- 4H-SiC, nitrogen–nitrogen defect pair (Nᵢ–N_C), h configuration on the C sublattice, M(q = +1) = 1 μ_B, M(q = 0) = 0 μ_B, with the q = +1 state metastable: DD-r²SCAN charge-state transition level (+/0) referenced to the VBM 0.41 eV, charge-state transition level (+/0) under the CBM 3.10 eV
- 1T-HfS2 [P-3m1], interstitial Ti: HSE06 (remark: a lower state may be missing; a less sure level; less sure for a partly filled d or f shell; this method missed its lab check) charge-state transition level (3+/2+) referenced to the VBM 0.94 eV, charge-state transition level (3+/2+) under the CBM 0.92 eV
- vacancy of In beside an adatom of H in free-standing monolayer InSe: HSE06 (remark: a lower state was found; such values missed their lab check) charge-state transition level (2+/0) referenced to the VBM 0.20 eV, charge-state transition level (2+/0) under the CBM 2.07 eV, vacuum-referenced (+2/0) charge transition level -6.24 eV
- 2H-MoSe₂ [P6₃/mmc, #194], substitutional cadmium on the molybdenum site (Cd_Mo): HSE06 (remark: a charge may not be stable) charge-state transition level (−/2−) referenced to the VBM 1.13 eV, charge-state transition level (−/2−) under the CBM 0.28 eV
- bixbyite In₂O₃ [Ia-3, #206], substitutional selenium on the oxygen site (Se_O), total spin moment of 0 μB in the +4 charge state and 1 μB in the +3 charge state: HSE06 (remark: it has rearranged away from the named sites; one charge is never the lowest (negative U)) charge-state transition level (4+/3+) referenced to the VBM 2.01 eV, charge-state transition level (4+/3+) under the CBM 0.60 eV
- normal spinel MgAl₂O₄, iron at an interstitial site (Feᵢ): r²SCAN with HSE06 band edges (remark: a lower state may be missing; less sure for a partly filled d or f shell; an unsure finite-size correction; the host's gap may be too narrow) charge-state transition level (3+/2+) referenced to the VBM 2.18 eV, charge-state transition level (3+/2+) under the CBM 5.00 eV
- extra Be atom in porous organosilicate glass (SiCOH) with two methyl groups to three Si, energetically preferred site of each cell, arithmetic mean over cells: r²SCAN+rVV10 on r²SCAN geometries (remark: not checked against measurements; the glass is a bond-switching model) charge-state transition level (2+/0) referenced to the VBM 2.43 eV
- BN [F-43m], S on N's site next to a vacancy of B, in its lowest form at each charge: DD-r²SCAN (remark: not checked against measurements) charge-state transition level (−/2−) referenced to the VBM 3.76 eV, pressure coefficient of the (-1/-2) transition level relative to the valence band maximum 17 meV/GPa, pressure coefficient of the energy separation from the (-1/-2) level up to the CBM -14 meV/GPa
- zincite (zinc(II) oxide), Tc on the Zn site, spin-polarized, total moment 2 μB at charge state +3 and 1 μB at charge state +2: r2SCAN (remark: the spin is unsure; this method missed its lab check) charge-state transition level (3+/2+) referenced to the VBM 0.68 eV, charge-state transition level (3+/2+) under the CBM 0.58 eV
- periclase (MgO), substitutional zinc on the magnesium site (Zn_Mg), total spin moment of 1 μB in the +1 charge state and 0 μB in the 0 charge state: DD-r²SCAN charge-state transition level (+/0) referenced to the VBM 0.80 eV, charge-state transition level (+/0) under the CBM 7.83 eV
- β-Si₃N₄ [P6₃/m, #176], substitutional phosphorus on the silicon site (P_Si): DD-RSH-CAM (remark: an unsure finite-size correction; the carriers may be the host's own; a charge may not be stable; this method missed its lab check) charge-state transition level (3−/5−) referenced to the VBM 6.47 eV, charge-state transition level (3−/5−) under the CBM 0.40 eV
- monoclinic ZrO₂ [P2₁/c, #14], niobium–germanium defect pair (Nb_Zr–Ge_Zr), lowest-energy structure taken separately for each charge: DD-r²SCAN (remark: its two charges lie on unlike sites or axes; not checked against measurements) charge-state transition level (−/2−) referenced to the VBM 4.55 eV, pressure coefficient of the (-1/-2) transition level relative to the valence band maximum 26 meV/GPa, pressure coefficient of the energy separation from the (-1/-2) level up to the CBM -24 meV/GPa